We ran HISS on an O vacancy near the interface of monoclinic ZrO$_2$ with its (001) face on amorphous SiO$_2$ (0.8 Å into the monoclinic ZrO2 from interface 2, at a site bonded to 2 Zr) (remark: one site in one model; one charge is only metastable; the same calculation in HSE06 missed its lab check) and found that its transition level above valence band of monoclinic ZrO2 (-1/-2) is 6.42 eV.